Computed values

Formula, Case, Functional, Remark, Quadrupole coupling C_Q of ¹⁷O [MHz]
amorphous InGaZnO4 (cooled at 270 K/ps), "O atom (bonded to 2 In and 1 Zn; 3.81 Å from the defect) at interstitial H (charge +1; as a hydroxyl; nearest metals In at 2.4 Å, In at 2.6 Å, Zn at 2.8 Å, Zn at 2.8 Å and Ga at 2.8 Å)", HSE06 on r2SCAN geometries, such values missed their lab check; a learned potential made the glass, 5.85